DFT results

## SiGe [P-6m2], +1.2% shear strain between [0001] and [11-20]
PET-OMat-S (machine-learned potential) results
strain energy: 0.462 meV/atom
tangential stress: 0.563 GPa

## LuMgNO [P4/mmm], +3% biaxial strain in the (110) plane
PBEsol results
strain energy: 23.28 meV/atom
mean in-plane stress σ∥ (positive = tensile): 9.822 GPa

## monoclinic In6P4SbAs [#8], (010) plane strained biaxially by +3%, remaining dimensions unchanged
HSE06 results
strain energy: 22.51 meV/atom
mean in-plane stress σ∥ (positive = tensile): 3.850 GPa

## trigonal Al2SrC2 [#164], (0001) plane strained biaxially by +2.4%, remaining dimensions unchanged
rSCAN results
strain energy: 15.06 meV/atom
mean in-plane stress σ∥ (positive = tensile): 6.830 GPa

## monoclinic Sr2Sb2O2S3 [#12], ε_biax = -1.2% in the (001) plane
r2SCAN results
strain energy: 2.322 meV/atom
mean in-plane stress σ∥ (positive = tensile): -1.437 GPa

## rhombohedral AlScPAs [#160], ε_biax = +1% in the (11-20) plane
MS-B86bl results
strain energy: 1.500 meV/atom
mean in-plane stress σ∥ (positive = tensile): 1.140 GPa

## tetragonal AlSc2N3 [#139], +0.75% [001] uniaxial strain
PET-MAD-S 1.6 (machine-learned potential) results
strain energy: 0.621 meV/atom
uniaxial stress (tension positive): 2.497 GPa

## hexagonal Mn3Ge [#194], ε_biax = +1.2% in the (11-20) plane
PET-OMat-S (machine-learned potential) results
strain energy: 0.388 meV/atom
mean in-plane stress σ∥ (positive = tensile): 0.715 GPa

## tetragonal CdLi2I4 [#111], (001) plane strained biaxially by +2.4%, remaining dimensions unchanged
PBEsol results
strain energy: 2.517 meV/atom
mean in-plane stress σ∥ (positive = tensile): 0.483 GPa

## RuNiAgAl2 [I4mm], +0.75% biaxial strain in the (001) plane
r2SCAN+rVV10 results
strain energy: 1.203 meV/atom
mean in-plane stress σ∥ (positive = tensile): 1.902 GPa

## ZrMoN [P4/nmm], -0.5% uniaxial strain along [110]
PET-OMat-S (machine-learned potential) results
strain energy: 0.413 meV/atom
uniaxial stress (tension positive): -1.998 GPa

## Si2CGe [I-42d], -2.25% biaxial strain in the (001) plane, other dimensions held
r2SCAN results
strain energy: 16.18 meV/atom
mean in-plane stress σ∥ (positive = tensile): -8.011 GPa

## monoclinic SnCl2 [#12], ε_biax = +1.2% in the (100) plane
r2SCAN+rVV10 results
strain energy: 0.649 meV/atom
mean in-plane stress σ∥ (positive = tensile): 0.328 GPa

## orthorhombic ZnCdSSe [#25], ε_biax = +2.4% in the (001) plane
Stillinger-Weber (force field) results
strain energy: 9.098 meV/atom
mean in-plane stress σ∥ (positive = tensile): 2.509 GPa

## TeSe3O8 [Ama2], -1% uniaxial strain along [010]
rVV10 results
strain energy: 0.130 meV/atom
uniaxial stress (tension positive): -0.273 GPa

## tetragonal NbCsNa2O4 [#121], (001) plane strained biaxially by -3%, remaining dimensions unchanged
r2SCAN+D3(BJ) results
strain energy: 13.43 meV/atom
mean in-plane stress σ∥ (positive = tensile): -4.426 GPa